molybdenum at a Σ3 (112)[1-10] symmetrical tilt grain boundary in face-centered cubic rhodium, substituting for Rh, 1.41 solute atoms per nm² / r2SCAN meta-GGA (remark: the solute's site lies off the boundary plane) / d_min(Mo-Rh): 2.56 Å / Mo solute Bader net charge: 1.07 e / additional expansion perpendicular to the boundary plane vs. the clean boundary: 0.01 Å